Simulation summary

Q: What does r2SCAN+rVV10 give for antipolar orthorhombic (Pbca) ZrO2 with La on 3.12% of the cation sites and V on 3.12% of the cation sites (stress-free, one quasi-random Zr30LaVO64 cell)?
A: The effective coordination number of La is 6.8, the mean bond length of La is 2.377 Å, the effective coordination number of Zr is 6.8, the mean bond length of Zr is 2.149 Å, the effective coordination number of V is 4.5 and the mean bond length of V is 1.871 Å.

Q: What does r2SCAN+rVV10 give for antipolar orthorhombic (Pbca) ZrO2 with La on 6.25% of the cation sites and compensating vacancies on 1.56% of the O sites (clamped to the polar phase's (111) plane at 0% biaxial strain, in its own lowest orientation, one quasi-random Zr30La2O63 cell)?
A: The effective coordination number of La is 6.6, the mean bond length of La is 2.393 Å, the effective coordination number of Zr is 6.7, the mean bond length of Zr is 2.148 Å, the effective coordination number of O is 3.4 and the mean bond length of O is 2.152 Å.

Task: estimate the r2SCAN+rVV10 result for La-doped antipolar orthorhombic Pbca HfO2 with 12.5% La on the cation sites and 3.12% charge-compensating O vacancies on the O sites (epitaxially strained to the (111) plane of the polar phase at -2% biaxial strain, in its own lowest-energy orientation, single Hf28La4O62 SQS).
Answer: effective coordination number of La 6.9, mean bond length of La 2.406 Å, effective coordination number of Hf 6.5, mean bond length of Hf 2.117 Å, effective coordination number of O 3.2 and mean bond length of O 2.127 Å